Simulation summary

HfAl (space group Cmcm), antisite disorder, long-range order parameter 0.00, where 1 is ordered and 0 random by DFT (PBEsol) (remark: the lattice partly rebuilt itself on relaxing; a cell changed shape, which a film might not allow) -> density 9.11 g/cm^3, relative volume difference from the pristine crystal with the same number of sites (uncertain by 0.5 percentage points or more) 1.4 %